Simulation summary

[PET-OMAD-S (machine-learned potential)] Al6P5As [C2]: bulk elastic modulus = 80 GPa
[HSE06] YNi2SiP [I4mm], (100) surface, 7.7 Å film: DOS within ~0.2 eV of E_F = 0.346 states/eV per atom
[PBEsol] Ca2Sr3Ba4 [C2/m, no. 12]: heat of formation = 0.0 eV/atom
[MS0] CuInSn [R-3m], (11-20) surface, 8.9 Å film: DOS within ~0.2 eV of E_F = 0.328 states/eV per atom